DFT results

According to r²SCAN and HSE06, the lithium iridium fluoride LiIrF₆ (#148) has a frequency of the strongest IR mode of 617 cm-1, an integrated molar absorption coefficient of the strongest IR band of 773 km/mol, a total intensity of the IR-active modes of 2309 km/mol and a highest polar LO phonon frequency of 698 cm-1.
According to r²SCAN+rVV10 and r²SCAN, the lanthanum bismuth selenide LaBiSe₃ (#11) has a frequency of the strongest IR mode of 84 cm-1, an integrated molar absorption coefficient of the strongest IR band of 437 km/mol, a total intensity of the IR-active modes of 2232 km/mol and a highest polar LO phonon frequency of 223 cm-1.
At the DFT-r2SCAN level, CdZr₄(PO₄)₆ (#148) shows a frequency of the strongest IR mode of 949 cm-1, an integrated molar absorption coefficient of the strongest IR band of 9594 km/mol, a total intensity of the IR-active modes of 41610 km/mol and a highest polar LO phonon frequency of 1266 cm-1.
According to r²SCAN and HSE06, the silver palladium chromium sulfide Ag₂PdCr₂S₆ (#12) has a frequency of the strongest IR mode of 333 cm-1, an integrated molar absorption coefficient of the strongest IR band of 633 km/mol, a total intensity of the IR-active modes of 1587 km/mol and a highest polar LO phonon frequency of 395 cm-1.
According to DFT-r2SCAN, the gallium sulfide Ga₇S₁₀ (#155) has a frequency of the strongest IR mode of 325 cm-1, an integrated molar absorption coefficient of the strongest IR band of 917 km/mol, a total intensity of the IR-active modes of 5015 km/mol and a highest polar LO phonon frequency of 418 cm-1.
According to r²SCAN+U and HSE06, the rubidium iron oxide Rb₃FeO₃ (#12) has a frequency of the strongest IR mode of 575 cm-1, an integrated molar absorption coefficient of the strongest IR band of 662 km/mol, a total intensity of the IR-active modes of 2671 km/mol and a highest polar LO phonon frequency of 645 cm-1.
At the DFT-r2SCAN level, BaCu₂P₂S₆ (#2) shows a frequency of the strongest IR mode of 549 cm-1, an integrated molar absorption coefficient of the strongest IR band of 1278 km/mol, a total intensity of the IR-active modes of 3149 km/mol and a highest polar LO phonon frequency of 589 cm-1.
At the DFT-r2SCAN level, the barium hafnium titanium oxide Ba₂HfTiO₆ (#99) shows a frequency of the strongest IR mode of 173 cm-1, an integrated molar absorption coefficient of the strongest IR band of 7099 km/mol, a total intensity of the IR-active modes of 13854 km/mol and a highest polar LO phonon frequency of 761 cm-1.
At the DFT-r2SCAN level, BiMg₂SbO₆ (#146) shows a frequency of the strongest IR mode of 362 cm-1, an integrated molar absorption coefficient of the strongest IR band of 1861 km/mol, a total intensity of the IR-active modes of 8600 km/mol and a highest polar LO phonon frequency of 685 cm-1.
At the r²SCAN+rVV10 and r²SCAN level, the barium silver scandium telluride BaAgScTe₃ (#11) shows a frequency of the strongest IR mode of 155 cm-1, an integrated molar absorption coefficient of the strongest IR band of 674 km/mol, a total intensity of the IR-active modes of 1634 km/mol and a highest polar LO phonon frequency of 239 cm-1.
According to r²SCAN+rVV10 and r²SCAN, BiSeBr (#62) has a frequency of the strongest IR mode of 54 cm-1, an integrated molar absorption coefficient of the strongest IR band of 286 km/mol, a total intensity of the IR-active modes of 613 km/mol and a highest polar LO phonon frequency of 196 cm-1.
At the DFT-r2SCAN level, Be2Si2As3P (C2) shows a frequency of the strongest IR mode of 527 cm-1, an integrated molar absorption coefficient of the strongest IR band of 487 km/mol, a total intensity of the IR-active modes of 1985 km/mol and a highest polar LO phonon frequency of 575 cm-1.
According to r²SCAN+U and HSE06, NiC₂O₄ (#14) has a frequency of the strongest IR mode of 1616 cm-1, an integrated molar absorption coefficient of the strongest IR band of 2586 km/mol, a total intensity of the IR-active modes of 4146 km/mol and a highest polar LO phonon frequency of 1767 cm-1.
At the r²SCAN+U and HSE06 level, V9S8 (P1) shows a frequency of the strongest IR mode of 116 cm-1, an integrated molar absorption coefficient of the strongest IR band of 423 km/mol, a total intensity of the IR-active modes of 5164 km/mol and a highest polar LO phonon frequency of 392 cm-1.
According to DFT-r2SCAN, beta-Li3TaO4 (C2/c) has a frequency of the strongest IR mode of 278 cm-1, an integrated molar absorption coefficient of the strongest IR band of 852 km/mol, a total intensity of the IR-active modes of 6102 km/mol and a highest polar LO phonon frequency of 831 cm-1.
According to DFT-r2SCAN, Ba3CaSn2 (Ibam) has a frequency of the strongest IR mode of 110 cm-1, an integrated molar absorption coefficient of the strongest IR band of 198 km/mol, a total intensity of the IR-active modes of 1254 km/mol and a highest polar LO phonon frequency of 170 cm-1.
At the r²SCAN+U and PBEsol+U level, CoSb₂O₄ (#84) shows a frequency of the strongest IR mode of 569 cm-1, an integrated molar absorption coefficient of the strongest IR band of 1409 km/mol, a total intensity of the IR-active modes of 4852 km/mol and a highest polar LO phonon frequency of 709 cm-1.
According to r²SCAN+U and HSE06, SrV₂(P₂O₇)₂ (#2) has a frequency of the strongest IR mode of 1163 cm-1, an integrated molar absorption coefficient of the strongest IR band of 2956 km/mol, a total intensity of the IR-active modes of 19380 km/mol and a highest polar LO phonon frequency of 1288 cm-1.
At the DFT-r2SCAN level, alpha-KHF₂ shows a frequency of the strongest IR mode of 1368 cm-1, an integrated molar absorption coefficient of the strongest IR band of 2969 km/mol, a total intensity of the IR-active modes of 4782 km/mol and a highest polar LO phonon frequency of 1700 cm-1.
At the DFT-r2SCAN level, ZnSbF₅ (#14) shows a frequency of the strongest IR mode of 413 cm-1, an integrated molar absorption coefficient of the strongest IR band of 321 km/mol, a total intensity of the IR-active modes of 2393 km/mol and a highest polar LO phonon frequency of 571 cm-1.
According to DFT-r2SCAN, the calcium uranium oxide Ca₃UO₆ (#148) has a frequency of the strongest IR mode of 508 cm-1, an integrated molar absorption coefficient of the strongest IR band of 2573 km/mol, a total intensity of the IR-active modes of 7555 km/mol and a highest polar LO phonon frequency of 679 cm-1.
At the r²SCAN+U and HSE06 level, the barium calcium chromium oxide Ba₂CaCr₂O₆ (#139) shows a frequency of the strongest IR mode of 331 cm-1, an integrated molar absorption coefficient of the strongest IR band of 3953 km/mol, a total intensity of the IR-active modes of 10229 km/mol and a highest polar LO phonon frequency of 663 cm-1.
At the DFT-r2SCAN level, Sm₃CuSiS₇ (#173) shows a frequency of the strongest IR mode of 259 cm-1, an integrated molar absorption coefficient of the strongest IR band of 1467 km/mol, a total intensity of the IR-active modes of 5131 km/mol and a highest polar LO phonon frequency of 570 cm-1.
At the r²SCAN+rVV10 and r²SCAN level, BaGeSe₂ (#26) shows a frequency of the strongest IR mode of 101 cm-1, an integrated molar absorption coefficient of the strongest IR band of 402 km/mol, a total intensity of the IR-active modes of 910 km/mol and a highest polar LO phonon frequency of 271 cm-1.
At the DFT-r2SCAN level, zircon-type ScPO₄ shows a frequency of the strongest IR mode of 987 cm-1, an integrated molar absorption coefficient of the strongest IR band of 2286 km/mol, a total intensity of the IR-active modes of 5813 km/mol and a highest polar LO phonon frequency of 1203 cm-1.
At the r²SCAN+U and HSE06 level, BaFeTeO6 (P312) shows a frequency of the strongest IR mode of 464 cm-1, an integrated molar absorption coefficient of the strongest IR band of 3308 km/mol, a total intensity of the IR-active modes of 6468 km/mol and a highest polar LO phonon frequency of 697 cm-1.
According to DFT-r2SCAN, the magnesium indium tantalum nitride Mg₂InTaN₄ (#121) has a frequency of the strongest IR mode of 644 cm-1, an integrated molar absorption coefficient of the strongest IR band of 4013 km/mol, a total intensity of the IR-active modes of 7944 km/mol and a highest polar LO phonon frequency of 786 cm-1.
According to r²SCAN+U and HSE06, Ba₂Ni(OH)₆ (#14) has a frequency of the strongest IR mode of 646 cm-1, an integrated molar absorption coefficient of the strongest IR band of 461 km/mol, a total intensity of the IR-active modes of 5843 km/mol and a highest polar LO phonon frequency of 3738 cm-1.
According to r²SCAN+rVV10 and r²SCAN, the potassium copper tantalum selenide KCu₂TaSe₄ (#40) has a frequency of the strongest IR mode of 290 cm-1, an integrated molar absorption coefficient of the strongest IR band of 83.9 km/mol, a total intensity of the IR-active modes of 485 km/mol and a highest polar LO phonon frequency of 297 cm-1.
At the DFT-r2SCAN level, the strontium hafnium oxide Sr₂Hf₃O₈ (#12) shows a frequency of the strongest IR mode of 279 cm-1, an integrated molar absorption coefficient of the strongest IR band of 2721 km/mol, a total intensity of the IR-active modes of 10612 km/mol and a highest polar LO phonon frequency of 659 cm-1.
According to DFT-r2SCAN, Bi₂O₂S (#164) has a frequency of the strongest IR mode of 121 cm-1, an integrated molar absorption coefficient of the strongest IR band of 2792 km/mol, a total intensity of the IR-active modes of 7140 km/mol and a highest polar LO phonon frequency of 491 cm-1.
According to r²SCAN and HSE06, the strontium nickel nitride Sr₂NiN₂ (#139) has a frequency of the strongest IR mode of 737 cm-1, an integrated molar absorption coefficient of the strongest IR band of 1818 km/mol, a total intensity of the IR-active modes of 3595 km/mol and a highest polar LO phonon frequency of 836 cm-1.